Calculated properties

Q: What does r2SCAN give for a sheet of ZnCoBr4 (remark: doubtful: the cell and its end members may not have kept one structure)?
A: The mixing enthalpy ΔH_mix with respect to CoBr2 and ZnBr2 in the same 2D structure is 0.334 meV atom⁻¹.